Computed values

[a mean-field microkinetic model on rev-vdW-DF2 (worse than guessing on published processes)] thermal ALD of NiAl on Al/Ni-terminated NiAl(110) from Ni(CH2CHCH2)2, then Al(N(CH3)2)3, then H2, doses: 10 Pa for 2 s then 100 Pa for 10 s then 100 Pa for 10 s, with 5 s purges (remark: this model missed its lab check; growth from the precursor alone may be false; the model has no sink for the precursor's carbon, so any that stays limits growth; growth, off the film's composition, with solid C favoured; the co-reactant alone keeps depositing its own metal): net Al growth per cycle (300 °C) = 23 atoms/nm², net Ni growth per cycle (300 °C) = 3.8 atoms/nm²
[a mean-field microkinetic model on rev-vdW-DF2 (worse than guessing on published processes)] thermal ALD of CoAl on Al/Co-terminated CoAl(110) from Co(acac)2, then Al(N(CH3)2)3, then H2, doses: 10 Pa for 2 s then 100 Pa for 10 s then 100 Pa for 10 s, with 5 s purges, acac: acetylacetonate (remark: this model missed its lab check; the model has no sink for the precursor's carbon, so any that stays limits growth; no growth of CoAl, with solid Al2O3 favoured; that may be false, as this functional puts deposition too far uphill; not yet steady): net Al growth per cycle (100 °C) = 0.0081 atoms/nm², net Co growth per cycle (100 °C) = 0.00 atoms/nm², net Al growth per cycle (200 °C) = 0.043 atoms/nm², net Co growth per cycle (200 °C) = 0.00 atoms/nm²
[a mean-field microkinetic model on rev-vdW-DF2 (worse than guessing on published processes)] ABC-type thermal ALD of TiAl (A = Ti(C₆H₆)₂, B = AlCl₃, C = H₂) on the Al-terminated γ-TiAl(110) surface, doses: 10 Pa for 2 s then 100 Pa for 10 s then 100 Pa for 10 s, with 5 s purges (remark: this model missed its lab check; the model has no sink for the precursor's carbon, so any that stays limits growth; saturation is unsure, as dense layers rebuild the surface; no growth of TiAl, with solid TiC favoured; that may be false, as this functional puts deposition too far uphill; the lack of growth may be false, as a ligand can't leave in the model): net Al growth per cycle (100 °C) = 0.00 atoms/nm², net Ti growth per cycle (100 °C) = 0.00 atoms/nm²
[a mean-field microkinetic model on rev-vdW-DF2 (worse than guessing on published processes)] thermal ALD of RuAl on Al-terminated RuAl(100) from Ru(chd)(CO)3, then Al(CH3)3, then H2, doses: 10 Pa for 2 s then 100 Pa for 10 s then 100 Pa for 10 s, with 5 s purges, chd: 1,3-cyclohexadiene (remark: this model missed its lab check; growth from the precursor alone may be false; the model has no sink for the precursor's carbon, so any that stays limits growth; growth, off the film's composition, with solid Al2O3 favoured; the co-reactant alone keeps depositing its own metal): net Al growth per cycle (400 °C) = 3.5 atoms/nm², net Ru growth per cycle (400 °C) = 0.28 atoms/nm²